crystal & symmetry & method & electron band mass [mₑ] \\
\hline
PbCdSe2 & R-3m & DFT (r2SCAN) & 0.20 \\